Simulation summary

Q: What does r²SCAN give for Ge2Nd2PbZn6 (Amm2, No. 38)?
A: The energy of formation is -0.39 eV per atom.

Q: What does r²SCAN give for Be3N4W (Pmn2_1, No. 31)?
A: The energy of formation is -0.98 eV per atom.

Q: What does GGA-PBEsol give for C2ReTi (P6_3/mmc, No. 194)?
A: The energy of formation is -0.32 eV per atom.

Task: estimate the r²SCAN result for Al2BiO12RbTi2Y2 (Cm, No. 8).
Answer: energy of formation -3.07 eV per atom

Task: estimate the r²SCAN+rVV10 result for Bi9Te (Pmma, No. 51).
Answer: energy of formation 0.00 eV per atom

Q: What does r²SCAN give for CaSi2 (I41/amd)?
A: The energy of formation is -0.41 eV per atom.
In experiments on CaSi2 (R-3m), the formation enthalpy is -151 kJ/mol.

Q: What does HSE give for AlAsGaP (R3m, No. 160)?
A: The energy of formation is -0.56 eV per atom.

Task: estimate the r²SCAN+U result for F6MoTl3 (R-3, No. 148).
Answer: energy of formation -2.31 eV per atom

Q: What does r²SCAN give for IrO6V2 (P2_1/c, No. 14)?
A: The energy of formation is -2.07 eV per atom.

Q: What does r²SCAN give for bismuth niobate (BiNbO4) (P2/c, No. 13)?
A: The energy of formation is -2.29 eV per atom.

Task: estimate the r²SCAN result for lithium superoxide (LiO2) (P4/mbm, No. 127).
Answer: energy of formation -0.93 eV per atom

Q: What does r²SCAN give for two-layer pseudowollastonite (calcium metasilicate)?
A: The energy of formation is -3.26 eV per atom.
As measured, it has a formation enthalpy of -377.4 kcal/mol (α (pseudowollastonite), 298 K).

Q: What does r²SCAN+rVV10 give for Cl2SSc2 (P-3m1, No. 164)?
A: The energy of formation is -2.28 eV per atom.

Task: estimate the r²SCAN+rVV10 result for NaC4 (C2/m).
Answer: energy of formation 0.04 eV per atom

Q: What does GGA-PBEsol give for Ba2BiH2 (I4/mmm, No. 139)?
A: The energy of formation is -0.69 eV per atom.

Task: estimate the r²SCAN result for BiLaO6Te (P2_12_12_1, No. 19).
Answer: energy of formation -1.99 eV per atom